Calculated properties

DFT-PBEsol predicts that ReV3 (#225) (remark: without LO-TO splitting) has a highest zone-center phonon frequency of 309 cm⁻¹. DFT-HSE06 predicts that Ag2RuSc2 (#139) has a density of states within about 0.2 eV of the Fermi level of 0.431 states/eV per atom. PET-OMat-S (machine-learned potential) predicts that Sr2AuP (Fm-3m) has a formation energy of -0.91 eV per atom. DFT-PBEsol gives VW3 (Immm) an energy relative to the Fm-3m structure of 5.79 meV/atom, a Poisson's ratio (Hill average) of 0.306, a longitudinal speed of sound in a polycrystal of 5.294 km/s, a transverse speed of sound in a polycrystal of 2.800 km/s and an elastic Debye temperature of 377.9 K. AM05 gives ordered Mg0.5Cd0.5S0.75Te0.25 (#65) a lowest optical phonon at the zone centre (negative if imaginary) of 43.25 cm⁻¹. DFT-PBEsol gives L12 Al3Nb a density of states within about 0.2 eV of the Fermi level of 0.548 states/eV per atom, a mean Fermi velocity of 5.316 10⁵ m/s, a Drude plasma energy (mean over directions) of 5.711 eV and a resistivity times mean free path, ρλ (mean over directions) of 9.476 10⁻¹⁶ Ω m². N12-SX gives TiCdN2 (#166) a theoretical band gap of 1.80 eV. DFT-r2SCAN predicts that Au4Pd2La (#139) has a formation energy of -0.57 eV per atom. DFT-r2SCAN predicts that Tl2AgAsTe2 (#119) has a density of states within about 0.2 eV of the Fermi level of 0.100 states/eV per atom. BLYP gives NiFe2Hf3 (#123) (under uniaxial strain of +3% in the [100] direction) a volume of 16.4 Å³ per atom. Tersoff (force field) gives SiGe7 (P-4m2) (-2% uniaxial strain along [110]) (remark: without LO-TO splitting) a highest zone-center phonon frequency of 435 cm⁻¹. DFT-HSE06 gives ordered Mg0.25Zn0.75S0.75Se0.25 (#160) a theoretical smallest direct gap of 3.226 eV. DFT-PBEsol gives Li2CsCl2I (#11) a formation energy of -1.76 eV per atom. DFT-r2SCAN gives CdMg7S5Se3 (P3m1) (remark: without LO-TO splitting) a highest zone-center phonon frequency of 398 cm⁻¹. DFT-r2SCAN gives RbIBrCl (#160) a volume of 36.2 Å³ per atom. vdW-DF2 gives NbTiCSi (#25) a density of states within about 0.2 eV of the Fermi level of 0.629 states/eV per atom. HISS predicts that ordered Mg0.25Hg0.5Zn0.25S (#160) has a theoretical band gap of 2.03 eV. DFT (LDA) predicts that Ta2NiIrPt2Zn2 (C222) has a volume of 14.1 Å³ per atom. DFT-PBEsol predicts that layered perovskite ZnK2F4 has a lowest optical phonon at the zone centre (negative if imaginary) of 100.4 cm⁻¹. MACE-MPA-0+D3(BJ) (machine-learned potential) predicts that Ag2YLaTe4 (#4) has a shear modulus (Hill average) of 20.66 GPa, a Young's modulus (Hill average) of 53.27 GPa, a highest zone-centre vibration of the computed cell of 176.6 cm⁻¹, an energy of mixing from YAgTe2 and LaAgTe2 in the P212121 structure of 3.869 meV/atom, a Poisson's ratio (Hill average) of 0.289 and a longitudinal speed of sound in a polycrystal of 3.239 km/s. DFT-PBEsol predicts that Sc2SiS (#166) has a formation energy of -1.34 eV per atom. MACE-MPA-0+D3(BJ) (machine-learned potential) predicts that GaAlB2N4 (Amm2) has a shear modulus (Hill average) of 136.3 GPa, a Young's modulus (Hill average) of 342.0 GPa, a Poisson's ratio (Hill average) of 0.254, a Vickers hardness (empirical estimate) of 20.59 GPa, a longitudinal speed of sound in a polycrystal of 9.658 km/s and a transverse speed of sound in a polycrystal of 5.544 km/s. DFT-HSE06 predicts that VAlGaInAs4 (#6) (under uniaxial strain of +2.4% in the [100] direction) has a largest spin moment on one atom of 1.989 μB, an energy relative to the unstrained cell of 3.721 meV/atom and a uniaxial stress, positive in tension of 2.050 GPa. PET-MAD-S 1.6 (machine-learned potential) gives ordered Sc0.5Al0.5N (#160) (under uniaxial strain of +1% in the [0001] direction) a volume of 12.5 Å³ per atom.